First-principles data

triclinic Be₂(BO₃)(OH)·H₂O in P1
functional: r2SCAN+rVV10
net spin moment: 0.00 μB per atom